* Lu11Y5O24 (space group P1): r2SCAN elastic constant (C44) 73.5 GPa, elastic constant (C55) 67.5 GPa, elastic constant (C66) 67.8 GPa, elastic constant (C14) -0.4 GPa, elastic constant (C15) 0.0 GPa, elastic constant (C16) -0.2 GPa